- TiV (space group Cmmm), using the TiNb cell parameters: PBEsol N(E) within ~0.2 eV of E$_{F}$ 2.232 states/eV per atom, average band velocity magnitude at E$_{F}$ 2.723 10⁵ m/s, degree of spin polarisation around E$_{F}$ -8.03 %, largest local spin magnetic moment μ$_{spin}$ 0.919 Bohr magnetons
- HfNb3 (space group P4/mmm): PBEsol+SOC N(E) within ~0.2 eV of E$_{F}$ 1.708 states/eV per atom, average band velocity magnitude at E$_{F}$ 4.123 10⁵ m/s
- IrGe (space group P2$_{1}$3), using the CoGe cell parameters: PBEsol N(E) within ~0.2 eV of E$_{F}$ 0.101 states/eV per atom
- InBi (space group P4/nmm), +1.6% (001) biaxial strain: HSE06 (remark: doubtful) N(E) within ~0.2 eV of E$_{F}$ 0.233 states/eV per atom, strain-induced change in total energy 2.749 meV per atom
- Ca$_{2}$CuSnN (space group P4/mmm): HSE06 N(E) within ~0.2 eV of E$_{F}$ 0.445 states/eV per atom
- TiRh$_{5}$ (space group Cmmm): LDA N(E) within ~0.2 eV of E$_{F}$ 1.042 states/eV per atom
- ScRhPtAu (space group Pmmm): HSE06 N(E) within ~0.2 eV of E$_{F}$ 0.530 states/eV per atom, average band velocity magnitude at E$_{F}$ 4.662 10⁵ m/s
- Ag$_{4}$SnSb (space group P4mm): PBEsol N(E) within ~0.2 eV of E$_{F}$ 0.303 states/eV per atom, G$_{H}$ 14.65 GPa, E$_{Hill}$ 41.64 GPa, elastic modulus C$_{11}$ 108.4 GPa, elastic modulus C$_{12}$ 69.99 GPa, elastic modulus C$_{13}$ 73.87 GPa
- Ba$_{2}$Cu$_{3}$S$_{5}$ (space group Cmmm), (001) plane strained biaxially by +3%, remaining dimensions unchanged: WC N(E) within ~0.2 eV of E$_{F}$ 0.462 states/eV per atom, strain-induced change in total energy 23.77 meV per atom, average in-plane normal stress (+ tensile, − compressive) 5.003 GPa
- Ru3Al (space group Fm-3m), on the lattice of Fe3Al: LDA N(E) within ~0.2 eV of E$_{F}$ 1.054 states/eV per atom, average band velocity magnitude at E$_{F}$ 2.125 10⁵ m/s
- ReNi$_{2}$ (space group Cmcm): LDA N(E) within ~0.2 eV of E$_{F}$ 0.753 states/eV per atom
- Al$_{4}$Sb$_{3}$As (space group R$\bar{3}$m), under an applied pressure of 6 GPa: PBEsol N(E) within ~0.2 eV of E$_{F}$ 0.379 states/eV per atom